Calculated properties

HSE06 predicts that tetragonal O2SeSrZr (#99) has a CBM effective mass of 0.49 m_e.
r2SCAN predicts that Cs2SnGeF2Br4 (Pm) has a CBM effective mass of 0.63 m_e.
rVV10 gives triclinic F4GaHg (#2) (remark: doubtful) a CBM effective mass of 1.11 m_e.
PBEsol+D3 gives tetragonal BrCl4Cs2ITe (#107) a CBM effective mass of 0.38 m_e.
PBEsol predicts that trigonal O9Sr3Ti2Zr (#164) has a CBM effective mass of 0.58 m_e.
PBEsol gives CdZnAl4O8 (F-43m) a CBM effective mass of 0.32 m_e.
r2SCAN gives Na2Mg2SbAs (P4/nmm) (2 + 2 superlattice) a CBM effective mass of 0.18 m_e.
TM predicts that rhombohedral Pb5SSe3Te (#160) (remark: doubtful) has a CBM effective mass of 0.15 m_e.
PBEsol gives monoclinic N4O2Ti3Zr (#8) (remark: doubtful) a CBM effective mass of 0.70 m_e.
AM05 predicts that LaAuOS (Cmme) has a CBM effective mass of 0.32 m_e.
r2SCAN predicts that rhombohedral Ga6Si5 (#167) (remark: doubtful) has a CBM effective mass of 0.18 m_e.
HISS+SOC predicts that triclinic K4NiS8Sb2 (#2) has a CBM effective mass of 1.31 m_e.